Calculated properties

r²SCAN predicts that ScNi6P4 (No. 187) has a shear modulus of 70.0 GPa, a Young's modulus of 187 GPa, a Poisson ratio of 0.34, a density of 6.66 g/cm³, a hydrostatic bulk modulus of 189 GPa and a universal anisotropy index of 0.02.

r²SCAN+rVV10 shifted to the HSE06 gap gives C9H17NO2 (No. 2) a refractive index at 589 nm (at 39° from b) of 1.56, a refractive index at 589 nm (at 50° from c) of 1.59 and a refractive index at 589 nm (at 28° from a) of 1.63.

r²SCAN predicts that LiRh3 (No. 44) has a mean Bader charge (Li) of 0.85 e and a mean Bader charge (Rh) of -0.28 e.

r²SCAN predicts that CePt2Sn2 (No. 129) has a magnetisation of 0.12 T and a spin polarisation at Fermi level of 8 %.

r²SCAN+rVV10 predicts that KNaIn2Br4 (No. 10) has a formation energy of -1.3 eV/atom.

r²SCAN+U gives NaIn2UCl6 (No. 146) a magnetisation of 0.11 T.

r²SCAN gives LaRh4In6 (No. 121) a permittivity at 633 nm (ε1) of -3.4 and a permittivity at 633 nm (ε2) of 18.

r²SCAN+rVV10 predicts that NpBr6Cl (No. 12) has a net magnetic moment of 0.0 μB/atom.

r²SCAN predicts that Ca2PO3N (No. 62) has an electrons per atom (filled shells, P 3p) of 1.1, a band centre from the valence band top (filled shells, P 3p) of -5.47 eV, an electrons per atom (filled shells, O 2p) of 5.2, a band centre from the valence band top (filled shells, O 2p) of -3.80 eV, an electrons per atom (filled shells, N 2p) of 4.6 and a band centre from the valence band top (filled shells, N 2p) of -1.46 eV.

r²SCAN+U gives YAg3Co4O12 (No. 204) a net magnetic moment of 0.0 μB/atom.

r²SCAN+rVV10 predicts that KInSnCl6 (No. 149) has a mean Bader basin volume (K) of 21.9 Å³, a mean Bader basin volume (In) of 13.6 Å³, a mean Bader basin volume (Sn) of 22.8 Å³ and a mean Bader basin volume (Cl) of 34.5 Å³.

r²SCAN predicts that gadolinium zirconate (No. 14) has a volume of 14 Å³/atom.

r²SCAN gives Mg3Ru3Ge2Si (No. 189) a shear modulus of 69.8 GPa, a Young's modulus of 181 GPa, a Poisson ratio of 0.29, a density of 6.80 g/cm³, a hydrostatic bulk modulus of 142 GPa and a universal anisotropy index of 0.21.

r²SCAN predicts that V4SnC2Sb (No. 187) has a unscreened plasma energy of free electrons of 4.09 eV, a least unscreened plasma energy over polarisations of 2.92 eV, a lowest plasmon of 17.55 eV, a plasmonic quality −ε1/ε2 at 633 nm of 0.08, a sunlight absorbed by an opaque piece of 41 % and a daylight through a 10 nm film of 29 %.

r²SCAN shifted to the HSE06 gap gives KSr2IO6 (No. 14) a refractive index at long wavelengths of 1.75, an electronic permittivity of 3.08, a refractive index at 589 nm of 1.78, a birefringence at long wavelengths of 0.018, a birefringence at 589 nm of 0.019 and a Abbe number of 51.

r²SCAN shifted to the HSE06 gap predicts that SrCuScSe3 (No. 11) has a calculated onset above band gap of 0.86 eV, an onset of direct absorption at 10 per μm of 2.79 eV, a direct absorption at 589 nm of 0.82 per μm and an efficiency of an ideal solar cell 0.5 μm thick by direct absorption of 13.5 %.